r²SCAN predicts that NiAl (P63/mmc) (remark: without LO-TO splitting) has a top zone-centre optical mode of 313 cm⁻¹.